DFT results

Hg₇Zn₈SnS₁₆(1 3 4̄) surface (space group P1)
functional: DFT (r2SCAN)
specific surface energy: 0.27 J/m²